crystal	case	theory	remark	¹¹⁵In C_Q [MHz]	η (EFG)
amorphous InGaZnO4 cooled from the melt at 3 K/ps	In atom (bonded to 6 O at 2.08 to 2.32 Å), defect-free, melt-quenched sample 2	DFT-r2SCAN	such values missed their lab check, which had only other elements; a learned potential made the glass	184	0.63